Simulation summary

## GeBi2Sb2Te7 in P-3m1, #164, uniaxially strained by +1.5% along [11-20]
rev-vdW-DF2 results
strain energy per atom: 1.134 meV per atom
axial stress under uniaxial loading (tensile positive): 0.780 GPa

## NaCuSe in P4/nmm, #129, uniaxial ε_[110] = +2.4%, ε_⊥ = 0
PET-MAD-S 1.6 (machine-learned potential) results
strain energy per atom: 2.112 meV per atom
axial stress under uniaxial loading (tensile positive): 1.429 GPa

## Fe5B2Si in I4/mcm, #140, biaxial ε_∥ = -1.6%, (001) plane
PET-OMat-S (machine-learned potential) results
strain energy per atom: 5.211 meV per atom
mean in-plane stress σ_∥ (positive = tensile): -5.430 GPa

## MnRhGe in P-62m, #189, uniaxially strained by -2% along [1-100]
SevenNet-l3i5 (machine-learned potential) results
strain energy per atom: 2.106 meV per atom
axial stress under uniaxial loading (tensile positive): -2.228 GPa

## YInGa2O6 in R3, #146, biaxial ε_∥ = +2%, (10-10) plane
SevenNet-0 (machine-learned potential) results
strain energy per atom: 6.454 meV per atom
mean in-plane stress σ_∥ (positive = tensile): 4.246 GPa

## SiGe in Ama2, #40, uniaxially strained by -1.6% along [100]
GGA-PBEsol results
strain energy per atom: 2.565 meV per atom
axial stress under uniaxial loading (tensile positive): -2.372 GPa

## MnZnO2 in P3m1, -1.5% biaxial strain in the (0001) plane
rigid-ion Morse (force field) results
strain energy per atom: 2.463 meV per atom
mean in-plane stress σ_∥ (positive = tensile): -2.144 GPa

## BaPbSr2Hf4O12 in I4/mmm, #139, biaxial ε_∥ = +1%, (001) plane
PET-OMat-S (machine-learned potential) results
strain energy per atom: 3.159 meV per atom
mean in-plane stress σ_∥ (positive = tensile): 3.447 GPa

## Ba2S3 in I4_1md, #109, uniaxially strained by +4.5% along [001]
SevenNet-0+D3(BJ) (machine-learned potential) results
strain energy per atom: 8.003 meV per atom
axial stress under uniaxial loading (tensile positive): 1.867 GPa

## Ba2TiSnO6 in P4/mmm, -2.4% biaxial strain in the (100) plane, other dimensions held
rigid-ion Morse (force field) results
strain energy per atom: 19.14 meV per atom
mean in-plane stress σ_∥ (positive = tensile): -10.17 GPa

## Co2PdPtCu4 in P4mm, #99, ε_biax = +1.5% in the (001) plane, all other strains zero
MACE-MPA-0 (machine-learned potential) results
strain energy per atom: 5.777 meV per atom
mean in-plane stress σ_∥ (positive = tensile): 4.653 GPa

## BaSrTi2O6 in P4/mmm, #123, uniaxially strained by +2.4% along [100]
PET-OMAD-S (machine-learned potential) results
strain energy per atom: 5.907 meV per atom
axial stress under uniaxial loading (tensile positive): 6.423 GPa

## 6H-ZnS in P6_3mc, #186, biaxial ε_∥ = -1.5%, (0001) plane
Stillinger-Weber (force field) results
strain energy per atom: 3.394 meV per atom
mean in-plane stress σ_∥ (positive = tensile): -2.042 GPa

## SnSiO4 in Cmmm, #65, biaxial ε_∥ = -3%, (001) plane
SCAN results
strain energy per atom: 28.34 meV per atom
mean in-plane stress σ_∥ (positive = tensile): -15.63 GPa

## Se in P3_121, #152, biaxial ε_∥ = -3%, (0001) plane
PBEsol+D3(BJ) results
strain energy per atom: 8.530 meV per atom
mean in-plane stress σ_∥ (positive = tensile): -1.919 GPa

## SnSi5 in P3m1, #156, biaxial ε_∥ = -1.2%, (0001) plane
GFN1-xTB (tight binding) results
strain energy per atom: 3.436 meV per atom
mean in-plane stress σ_∥ (positive = tensile): -1.921 GPa

## CoNiSi4 in P4/mmm, #123, biaxial ε_∥ = +1.5%, (001) plane
GFN1-xTB (tight binding) results
strain energy per atom: 2.412 meV per atom
mean in-plane stress σ_∥ (positive = tensile): 1.987 GPa

## Hf2SSe2Te, sheet, +1.6% biaxial strain in its plane
MACE-MPA-0 (machine-learned potential) results
strain energy per atom: 4.454 meV per atom
average in-plane stress σ_2D (+ tensile, − compressive): 1.034 N/m

## LiGaW2O8 in P2/c, #13, applied [001]–[010] shear of +1.5%
SevenNet-0 (machine-learned potential) results
strain energy per atom: 0.506 meV per atom
τ: 0.958 GPa

## rock-salt YN, uniaxially strained by -1.6% along [110]
PET-OMat-S+D3(BJ) (machine-learned potential) results
strain energy per atom: 3.560 meV per atom
axial stress under uniaxial loading (tensile positive): -4.939 GPa

## Al2NP in P3m1, #156, biaxial ε_∥ = -3%, (0001) plane
PET-OMat-S (machine-learned potential) results
strain energy per atom: 17.03 meV per atom
mean in-plane stress σ_∥ (positive = tensile): -6.363 GPa

## LiNbO3-type MgSiO3, uniaxially strained by -1.6% along [1-100]
PBE+D3(BJ) results
strain energy per atom: 2.859 meV per atom
axial stress under uniaxial loading (tensile positive): -6.681 GPa

## γ-Ge3N4, ε_biax = +1.5% in the (001) plane, all other strains zero
PET-MAD-S 1.6 (machine-learned potential) results
strain energy per atom: 7.033 meV per atom
mean in-plane stress σ_∥ (positive = tensile): 7.363 GPa

## TiMo5 in P4/mmm, #123, uniaxially strained by -1% along [100]
EAM (force field) results
strain energy per atom: 1.527 meV per atom
axial stress under uniaxial loading (tensile positive): -3.087 GPa

## Mn3PtNi8 in P4/mmm, +1.2% biaxial strain in the (001) plane
PET-OMat-S (machine-learned potential) results
strain energy per atom: 2.240 meV per atom
mean in-plane stress σ_∥ (positive = tensile): 2.475 GPa

## Pb2SeTe in Pm, #6, biaxial ε_∥ = +3%, (010) plane
GFN1-xTB (tight binding) results
strain energy per atom: 13.27 meV per atom
mean in-plane stress σ_∥ (positive = tensile): 2.107 GPa

## SnSSe in C2/m, -0.5% uniaxial strain along [010]
PBE+D3(BJ) results
strain energy per atom: 0.191 meV per atom
axial stress under uniaxial loading (tensile positive): -0.507 GPa

## Si5Ge3Sn2 in R3m, #160, biaxial ε_∥ = +1.5%, (0001) plane
MACE-MPA-0 (machine-learned potential) results
strain energy per atom: 4.362 meV per atom
mean in-plane stress σ_∥ (positive = tensile): 1.915 GPa

## Ta2O5 in Cmmm, #65, uniaxially strained by -1.5% along [001]
MACE-MPA-0 (machine-learned potential) results
strain energy per atom: 6.655 meV per atom
axial stress under uniaxial loading (tensile positive): -10.27 GPa

## Ge3Si3N8 in Cc, #9, biaxial ε_∥ = -0.75%, (001) plane
MACE-MPA-0 (machine-learned potential) results
strain energy per atom: 1.529 meV per atom
mean in-plane stress σ_∥ (positive = tensile): -2.817 GPa

## Hf3Si3N8 in R3, #146, uniaxial ε_[0001] = +2.25%, ε_⊥ = 0
PET-MAD-S 1.6+D3(BJ) (machine-learned potential) results
strain energy per atom: 6.986 meV per atom
axial stress under uniaxial loading (tensile positive): 8.531 GPa

## Ga4PAs2Sb in R3m, #160, biaxial ε_∥ = +2%, (0001) plane
PET-OMAD-S (machine-learned potential) results
strain energy per atom: 7.410 meV per atom
mean in-plane stress σ_∥ (positive = tensile): 2.461 GPa